First-principles data

Li2ReO3 (C2/m) by DFT-r2SCAN -> maximum local moment m_max 0.61 Bohr magnetons, saturation magnetisation μ_0M_s 0.00 T, energy gain of the FM state over the most stable alternative spin configuration -86 meV per magnetic atom
KOs2O5(OH) (C2) by r2SCAN+rVV10 -> maximum local moment m_max 0.93 Bohr magnetons, saturation magnetisation μ_0M_s 0.00 T
Eu2HfO4 (P21/c) by DFT-r2SCAN -> maximum local moment m_max 6.65 Bohr magnetons, saturation magnetisation μ_0M_s 1.56 T, energy gain of the FM state over the most stable alternative spin configuration 3 meV per magnetic atom
cubic CoO (Fm-3m) by DFT-HSE06 -> maximum local moment m_max 2.61 Bohr magnetons, saturation magnetisation μ_0M_s 0.00 T, energy gain of the FM state over the most stable alternative spin configuration -67 meV per magnetic atom [measured: ordered moment 3.7 μB (rock salt, for Co)]